1. TiN/o-ZrO₂/TiN stack in short circuit ((001)-oriented Pca2_1 film, Ti-terminated (111) electrodes), 8 cation planes thick, rock-salt TiN strained to fit the film, abrupt single-domain model, polarization counted from cubic fluorite, with 1/2 N added for each outermost cation at its top interface, polarized away from the top interface: r2SCAN+rVV10 (remark: not checked against measurements; a band edge is near the Fermi level in r2SCAN+rVV10, so carriers may spill into the film) out-of-plane electric field in the film (negative when opposite to the polarization) -3.8 MV/cm
2. wurtzite-type Ga₀.₆₇Sc₀.₃₃N(0001) capacitor with Ir-terminated IrAl(001) electrodes at zero bias, 8 cation layers thick, ordered alloy with zigzag minority-cation chains, CsCl-type IrAl strained to match the film, abrupt interfaces, single domain: RPBE on r2SCAN+rVV10 geometries (remark: not checked against measurements) out-of-plane electric field in the film (negative when opposite to the polarization) -1.0 MV/cm
3. a shorted capacitor of wurtzite Al0.86Sc0.14N (0001) between N-ended MoN(0001) electrodes, 8 cation planes thick, ordered alloy with zigzag chains of the rarer cation, NiAs-type MoN strained to fit the film, abrupt single-domain model: PBEsol on r2SCAN+rVV10 geometries (remark: not checked against measurements; an electrode reconstructed; sensitive to spin) out-of-plane electric field in the film (negative when opposite to the polarization) 3.9 MV/cm
4. wurtzite-type Al₀.₆₇Sc₀.₃₃N(0001) capacitor with Ti-terminated TiN(111) electrodes at zero bias, 8 ML (cation planes), minority cation in zigzag chains, rocksalt TiN strained in-plane to the film, sharp interfaces, single domain, interfacial metal layer of the top electrode replaced by Pt, P pointing away from the top interface: RPBE on r2SCAN+rVV10 geometries (remark: not checked against measurements; the electrode is strained by up to 5.6%; an electrode reconstructed) out-of-plane electric field in the film (negative when opposite to the polarization) 0.1 MV/cm